First-principles data

## F⁻ attack on SiH3-Cl in water with cleavage of the Si–Cl bond, with 3 extra explicit water molecules and 1 M etchant, via an associative route
ωB97M-V/SMD//B3LYP-D4 results
remark: this method missed its lab check; rough, as its top isn't a saddle
ΔG‡ at 25 °C (maximum rise in G from the reactants or any prior minimum): 30.0 kJ mol⁻¹
log10 of the Eyring rate constant per bond (s⁻¹) at 25 °C and 1 M etchant: 7.5

## oxidative attack of HO2⁻ on the Ge–H bond of the germanium model cluster Ge(GeH3)F2-H in water, 3 more waters included explicitly, 1 mol dm⁻³ etchant, oxidation proceeds stepwise
PBE0-D3(BJ)/SMD//B3LYP-D4 results
remark: this method missed its lab check; ωB97M-V's barriers for Ge and SiGe are far above those from measured etch rates
activation free energy at 25 °C (largest rise from the reactants or any earlier minimum, on or off the pathway): 103.7 kJ mol⁻¹
log10 of the Eyring rate constant per bond (s⁻¹) at 25 °C and 1 M etchant: -5.4

## the aqueous cleavage of the Si-O bond of Si(OSiH3)2(OH)-OSiH3 (a cluster model of SiO2) by H3PO4, 3 further explicit waters, etchant at 1 mol/L, associative path
ωB97M-V/SMD//B3LYP-D4 results
remark: this method missed its lab check
ΔG‡ at 25 °C (maximum rise in G from the reactants or any prior minimum): 74.6 kJ mol⁻¹
log10 of the Eyring rate constant per bond (s⁻¹) at 25 °C and 1 M etchant: -0.3
log10 of the dilute-limit bimolecular TST rate constant per bond in M⁻¹ s⁻¹ at 25 °C: -0.3

## Si–O bond cleavage in Si(OSiH3)(OH)2-OSiH3 (a cluster model of SiO2) by HF in aqueous solution, 1 further explicit water, etchant at 1 mol/L, an alternative to the lowest path found, associative path
ωB97M-V/SMD//B3LYP-D4 results
remark: this method missed its lab check
ΔG‡ at 25 °C (maximum rise in G from the reactants or any prior minimum): 82.0 kJ mol⁻¹

## the aqueous oxidation of the Ge-H bond of GeH(GeH3)2-H (a cluster model of germanium) by HO2⁻, 3 further explicit waters, etchant at 1 mol/L, one-step oxidation
DLPNO-CCSD(T)/CBS//B3LYP-D4 plus ωB97M-V/SMD solvation results
remark: this method missed its lab check; B3LYP-D4 and ωB97M-V disagree, so the saddle may be misplaced; ωB97M-V's barriers for Ge and SiGe are far above those from measured etch rates
ΔG‡ at 25 °C (maximum rise in G from the reactants or any prior minimum): 107.2 kJ mol⁻¹
log10 of the Eyring rate constant per bond (s⁻¹) at 25 °C and 1 M etchant: -6.0

## aqueous cleavage of the Si-H bond of Si(SiH3)(NH2)(OH)-H (a cluster model of silicon with nitrogen) by F⁻, with 3 extra explicit water molecules and 1 M etchant, via an associative route other than the lowest route identified
DLPNO-CCSD(T)/CBS//B3LYP-D4 plus ωB97M-V/SMD solvation results
remark: this method missed its lab check
ΔG‡ at 25 °C (maximum rise in G from the reactants or any prior minimum): 94.6 kJ mol⁻¹

## Ga–Sb bond oxidation in GaCl2(H2O)-SbH2 (GaSb cluster model) by aqueous Br2, 3 more waters included explicitly, 1 mol dm⁻³ etchant, oxidation proceeds stepwise
r2SCAN-D4/SMD//B3LYP-D4 results
remark: this method missed its lab check; rough, as its top isn't a saddle; B3LYP-D4 and ωB97M-V disagree, so the saddle may be misplaced; the metal has fewer neighbors than in many solids, so may react far more easily than its film; the metal may hold too few waters; ωB97M-V's barriers on metals are below measured ones
ΔG‡ at 25 °C (maximum rise in G from the reactants or any prior minimum): 31.0 kJ mol⁻¹
log10 of the Eyring rate constant per bond (s⁻¹) at 25 °C and 1 M etchant: 7.4

## the aqueous cleavage of the Si-O bond of Si(OH)F2-OSiH3 (a cluster model of SiO2) by water (helped by NH3), 3 further explicit waters, etchant at 1 mol/L, an alternative to the lowest path found, associative path
r2SCAN-D4/SMD//B3LYP-D4 results
remark: this method missed its lab check
ΔG‡ at 25 °C (maximum rise in G from the reactants or any prior minimum): 59.7 kJ mol⁻¹

## the aqueous cleavage of the Si-N bond of SiF3-N(SiH3)2 (a cluster model of silicon nitride) by HF with H3PO4, 3 further explicit waters, etchant at 1 mol/L, its parts already together, associative path
ωB97M-V/C-PCM//B3LYP-D4 results
remark: this method missed its lab check; ωB97M-V's Si-N barriers are far below those from measured etch rates
activation free energy at 25 °C (largest rise from the reactants or any earlier minimum, on or off the pathway): 43.0 kJ mol⁻¹
log10(k_Eyring/s⁻¹) per bond at 25 °C with 1 mol/L pre-associated etchant: 5.3

## aqueous cleavage of the Si-O bond of SiF2-O in the ring SiF2O(SiH2O)2 (a cluster model of strained SiO2) by F⁻, with 3 extra explicit water molecules and 1 M etchant, via an associative route
ωB97M-V/C-PCM//B3LYP-D4 results
remark: this method missed its lab check
ΔG‡ at 25 °C (maximum rise in G from the reactants or any prior minimum): 42.2 kJ mol⁻¹
log10 of the Eyring rate constant per bond (s⁻¹) at 25 °C and 1 M etchant: 5.4

## the aqueous cleavage of the B-O bond of B(OH)2-OPO(OH)2 (a cluster model of borophosphosilicate glass) by HF, 3 further explicit waters, etchant at 1 mol/L, associative path
ωB97M-V/SMD//B3LYP-D4 results
remark: this method missed its lab check
ΔG‡ at 25 °C (maximum rise in G from the reactants or any prior minimum): 30.9 kJ mol⁻¹
log10 of the Eyring rate constant per bond (s⁻¹) at 25 °C and 1 M etchant: 7.4
log10 of the dilute-limit bimolecular TST rate constant per bond in M⁻¹ s⁻¹ at 25 °C: 7.9

## reaction in water of the OH⁻ anion with the silicon nitride model compound Si(NH2)F2-NHSiH3 to break the Si–N bond, with 3 extra explicit water molecules and 1 M etchant, via an associative route other than the lowest route identified
ωB97M-V/SMD//B3LYP-D4 results
remark: this method missed its lab check; ωB97M-V's Si-N barriers are far below those from measured etch rates
ΔG‡ at 25 °C (maximum rise in G from the reactants or any prior minimum): 52.2 kJ mol⁻¹

## Si(CH3)2(OH)–OSiH3 + HF (aqueous Si–O cleavage, low-k organosilicate cluster model), with 3 extra explicit water molecules and 1 M etchant, via an associative route
LC-ωPBE-D3(BJ)/SMD//B3LYP-D4 results
remark: this method missed its lab check
ΔG‡ at 25 °C (maximum rise in G from the reactants or any prior minimum): 85.0 kJ mol⁻¹
log10 of the Eyring rate constant per bond (s⁻¹) at 25 °C and 1 M etchant: -2.1

## water attack on B(OH)F–OSi(OH)3 with B–O bond rupture in the aqueous phase (molecular model of borosilicate glass), in neat water with 3 additional explicit waters, associative route
r2SCAN-D4/SMD//B3LYP-D4 results
remark: this method missed its lab check
ΔG‡ at 25 °C (maximum rise in G from the reactants or any prior minimum): 28.7 kJ mol⁻¹
per-bond log10 TST rate (rate in s⁻¹) in water alone at T = 25 °C: 7.8

## aqueous cleavage of the Si-O bond of Si(OH)-O at a bridgehead of the cage Si(OSiH2O)3SiH (a cluster model of SiO2) by HF with H3O⁺, 3 additional explicit water molecules, 1 M preassociated etchant, associative pathway
PBE0-D3(BJ)/SMD//B3LYP-D4 results
remark: this method missed its lab check
ΔG‡ at 25 °C (maximum rise in G from the reactants or any prior minimum): 74.3 kJ mol⁻¹
log10(k_Eyring/s⁻¹) per bond at 25 °C with 1 mol/L pre-associated etchant: -0.2

## the aqueous cleavage of the Ga-As bond of Ga(OH)2(H2O)-AsH2 (a cluster model of GaAs) by H3PO4, 2 further explicit waters, etchant at 1 mol/L, a path on which the metal first binds the new group
r2SCAN-D4/SMD//B3LYP-D4 results
remark: this method missed its lab check; the metal has fewer neighbors than in many solids, so may react far more easily than its film; the metal may hold too few waters; ωB97M-V's barriers on metals are below measured ones
ΔG‡ at 25 °C (maximum rise in G from the reactants or any prior minimum): 54.9 kJ mol⁻¹
log10 of the Eyring rate constant per bond (s⁻¹) at 25 °C and 1 M etchant: 3.2